Calculated properties

Compound & Space group & System & Functional & Remark & Transition level (0/2+) above E$_v$ [eV] & Transition level (0/2+) below E$_c$ [eV] & Transition level (2−/0) above E$_v$ [eV] & Transition level (2−/0) below E$_c$ [eV] \\
\hline
Ge3SeS2 & P21/m & S vacancy, site 2e at 0.73 0.25 0.95 & HSE06 hybrid DFT & further charges may be stable & 0.42 & 0.47 & 0.61 & 0.29 \\